crystal & case & method & remark & result \\
\hline
one Si atom on free-standing graphene with a 21.8° tilt boundary of pentagons and heptagons & - & transition-state theory on r2SCAN+rVV10 & not checked against measurements; bonds of the sheet break open; a lower site may be missing; the atom probably desorbs more easily than it passes; rough, by a factor of ten or more; no tunnelling & log10 of the rate of crossing the barrier through the sheet in s⁻¹ (from where it lands, 25 °C) -56.2; log10 of the prefactor for crossing the barrier through the sheet in s⁻¹ (from where it lands, 25 °C) 11.8; log10 of the rate of crossing the barrier through the sheet in s⁻¹ (from where it lands, 400 °C) -18.2; log10 of the prefactor for crossing the barrier through the sheet in s⁻¹ (from where it lands, 400 °C) 11.9 \\
an NbOI2-type monolayer of NbOF2 & relaxed from a polar start & HSE06 on r2SCAN+rVV10 geometries & not checked against measurements; another form is lower than the polar one & in-plane 2D polarization 114 pC/m; effective charge of a metal atom over its polar displacement 9.8 e \\
β-Ga$_2$O$_3$ & C interstitial defect, charge +1, spin 1/2, about C1 symmetry, nucleus: Ga with 3 O at 1.82 to 1.86 Å and 1 C at 1.89 Å, 1.89 Å from the atom with the most spin & r2SCAN on HSE06 geometries & this charge is never the stable one; the isotropic part lacks core polarization; in a test radical the isotropic part was over 25% off the all-electron value & isotropic ⁶⁹Ga hyperfine coupling a -127 MHz; axial ⁶⁹Ga hyperfine coupling b (A∥ = a + 2b) 12.4 MHz \\
otherwise H-terminated Si(110) & band of the Si-H stretch of SiH bonded to two Cl and Ge (one mode per cell) at the reacting site after the step SiHCl3(g) → SiHCl2* + Cl* (at two bonded surface atoms (bare Ge and bare Ge)), 1.3 nm² per periodic cell & r2SCAN+rVV10 & not checked against measurements; the product may have lower forms & infrared intensity (per cell, field normal to the surface) 0.0 km/mol \\
near-interface Ge dangling-bond defect backed by one Ge and two Si at SiO$_2$ on relaxed Si$_{0.75}$Ge$_{0.25}$(001) & 0.9 Å into the Si0.75Ge0.25 from interface 1, total charge 0, reaction: Ge• + H2O → Ge-OH + H & r2SCAN+rVV10 & one path at one site in one model; the released atom ends up bonded, not free; not checked against measurements & forward barrier 0.81 eV; reverse barrier 0.69 eV; reaction energy (final less initial state) 0.13 eV \\
a 6-atom Nb cluster on bare ZrN(100) & unreacted with the surface & DFT-PBEsol & the same calculation in r2SCAN+rVV10 missed its lab check & energy of the heaped or upright form less the flat-lying form 1.13 eV \\
amorphous indium-gallium oxide (2:1 In:Ga) & O atom (bonded to 2 In and 1 Ga; 3.46 Å from the defect) at interstitial H (charge -1; as H on metal; nearest metals Ga at 1.6 Å, In at 2.5 Å, In at 2.8 Å, In at 3.0 Å and Ga at 3.2 Å) & DFT-r2SCAN & not checked against measurements; a learned potential made the glass; usually not the lowest form at this charge; without the cell's charged background, about 0.2 eV higher per unit of positive charge; with the core hole its sign may differ & initial-state O 1s binding-energy shift (relative to its element's mean in the defect-free film) -0.46 eV; initial-state O 1s binding-energy shift (relative to the same atom without the defect) -0.05 eV \\
an O vacancy with added N near the interface of amorphous ZrO2 on amorphous SiO2 & 1.2 Å into the amorphous ZrO2 from interface 1 & HISS & one site in one model; the defect moves or rebonds away from this site; a lower structure may be missing; includes a wider rearrangement of the stack; an unsure charge correction; not checked against measurements & passivation reaction energy (negative if exothermic) exchanging atoms with N2 molecules (Fermi level at mid-gap of amorphous ZrO2) 2.70 eV; passivation reaction energy (negative if exothermic) from NH3, releasing 3/2 H2 (Fermi level at mid-gap of amorphous ZrO2) 3.92 eV \\
bilayer of CdI$_2$-type ZnBr$_2$ on SnS$_2$ with parallel layers in AbC/AbC stacking & atomic planes listed from the bottom, A/B/C for anions, layers strained to share one in-plane unit cell & optB86b-vdW & not checked against measurements & electrostatic potential step (vacuum above minus below) 133.2 mV; interlayer shear mode of rigid layers 16.5 cm-1; interlayer breathing mode of rigid layers 30.4 cm-1 \\
clean (111)-oriented copper surface & one impact of a neutral 50 eV Ar atom, polar angle of incidence 55°, impact parameters of 1.03 Å and 1.82 Å with respect to two first-layer Cu atoms, surface temperature 0 K, depth counted downward from the top host atom & r2SCAN molecular dynamics & one trajectory, not a mean & gain in potential energy (at 100.5 fs) 8.01 eV; gain in potential energy (at 146.4 fs) 5.51 eV; gain in potential energy (at 188.2 fs) 3.95 eV \\
amorphous In-Ga-Zn oxide (In:Ga:Zn = 3:2:1) & O atom (neighbours Ga at 1.88 Å (which has 6 O), In at 2.19 Å (6 O), In at 2.20 Å (6 O)), defect-free, quenched sample 5, 1 eV broadening, energy scale calibrated to ZnO's measured peak & r2SCAN with half a core hole & such values missed their lab check; a learned potential made the glass & onset of the O K-edge absorption (where the cross-section reaches 0.25 Mb) 531.49 eV; centroid of the O K-edge absorption (over 528 to 548 eV) 538.55 eV; peak energy of the O K-edge absorption (1st of 3 peaks) 533.8 eV; peak energy of the O K-edge absorption (2nd of 3 peaks) 536.6 eV; peak energy of the O K-edge absorption (3rd of 3 peaks) 540.4 eV \\
the reaction TiI* → Ti* + I* on Al-terminated Al3Ti(110) precovered with 5.7 Al(CH3) per nm² & 1.4 nm² cell & RPBE//rev-vdW-DF2 & this method puts whole depositions too far uphill; the layer rearranges into a lower form than its reference; the layer has a lower arrangement that the search missed; the search may have missed a lower arrangement of the layer & reaction energy (each species adsorbed separately) 0.20 eV \\